| compound | space group | theory | remark | magnetic moment [Bohr magnetons per atom] |
|---|---|---|---|---|
| Ag4 Co2 Mn1 Ni1 O8 | P312 | r2SCAN+U | the magnetic order is undecided | 0.0 |
| Ru2GaAl | Fm-3m | r2SCAN+rVV10 | - | 0.0 |
| Ba2Hf7O16 (barium hafnium oxide) | R-3 | DFT (r2SCAN) | - | 0.0 |
| B8 Mg1 Ni1 O14 | Amm2 | r2SCAN+U | - | 0.0 |
| Ge1 Hf2 O8 Ti1 | I-42m | DFT (r2SCAN) | - | 0.0 |
| Ni1 O4 Si1 | P-3m1 | r2SCAN+U | - | 0.0 |
| Ba4 K2 O24 Sb2 Sn7 | C2/m | DFT (r2SCAN) | - | 0.0 |
| Fe5O6 (iron oxide) | P2_1 | r2SCAN+U | - | 0.4 |
| Bi2FeInO6 (bismuth iron indium oxide) | P2_1/c | r2SCAN+U | - | 0.0 |
| Rb2Mg3Te4 (rubidium magnesium telluride) | C222 | r2SCAN+rVV10 | - | 0.0 |
| Y3Al5Si (yttrium aluminum silicide) | P-62m | DFT (PBEsol) | - | 0.0 |
| Ag1 Cs2 Sb1 Te4 | Fddd | r2SCAN+rVV10 | - | 0.0 |